crystal, space group, case, theory, result
orthorhombic Al5N3O3, Pmm2, "P_O defect (2-fold site), 1 of 12 replaced", LDA, calculated gap between filled and empty levels 0.717 eV
In3AlAs2Sb2, Pm, "Cd substituting for In (site 3 of 3), 1 in 12", AM05, calculated gap between filled and empty levels 0.000 eV
monoclinic FeC6N6H8O2, C2/m, -, HISS, calculated gap between filled and empty levels 4.584 eV; largest spin moment on one atom 3.645 μB
HgO, P3221, "Se substituting for Hg, 1 in 12", HSE06, calculated gap between filled and empty levels 1.160 eV